DFT results

According to r²SCAN+D3(BJ), fcc argon has an effective mass of electrons of 0.57 m0. In experiments on it, the electron mass is 0.5 m_e (solid, from Wannier series of Xe impurity, impurity exciton spectra).
According to DFT (LDA), WRu3CoSi5 in P4mm (+1.2% biaxial strain in the (001) plane) has a density of states within about 0.2 eV of the Fermi energy of 0.479 states/eV per atom.
According to rev-vdW-DF2, tetragonal Bi2CuLiO2S2 in P-4m2 has a θ_D from elastic constants of 300.5 K.
At the DFT (PBEsol) level, hexagonal AsAuC2Ta4 in P-6m2 shows a density of states within about 0.2 eV of the Fermi energy of 0.386 states/eV per atom.
At the SevenNet-0 (machine-learned potential) level, trigonal AgCo8Ni in P3m1 ((11-20) plane strained biaxially by +2%) shows an average volume per atom of 12.0 Å3/atom.
At the DFT (r2SCAN) level, LiCuZnHfS4 in P222 (+2% uniaxial strain along [010]) shows an effective mass of electrons of 0.53 m0.
At the DFT (PBEsol) level, rhombohedral LaO6Sn2Ta in R-3 shows an effective mass of electrons of 0.47 m0.
According to DFT (r2SCAN), monoclinic As2BaGeO8 in C2/m ((001) plane strained biaxially by +0.8%) has a longest As bond length in the first coordination shell of 1.722 angstrom and a (001) out-of-plane strain of -0.429 %.